| Formula | Space group | Case | Method | V/N [Å³ per atom] |
|---|---|---|---|---|
| Rb2SeO2F4 | I4/mmm | - | LDA | 15.3 |
| MgCdZnS3 | Cm | - | HSE06 | 22.6 |
| AlGa3TiO8 | Cm, monoclinic | at 15 GPa | PET-MAD-S 1.6 (machine-learned potential) | 9.8 |
| Y2O2Se | P-3m1, trigonal | - | r2SCAN | 17.3 |